Calculated properties

According to detailed balance with unit sticking on optB88-vdW//rev-vdW-DF2, CH₃C(CH₃)NH/TaSi₂(101̄2) (Si-terminated) (remark: the same calculation in rev-vdW-DF2 missed its lab check on binding energies) has a log10(k_des/s⁻¹) at 200 °C of 0.6, a log10(k_des/s⁻¹) at 300 °C of 3.8 and a log10(k_des/s⁻¹) at 400 °C of 6.0.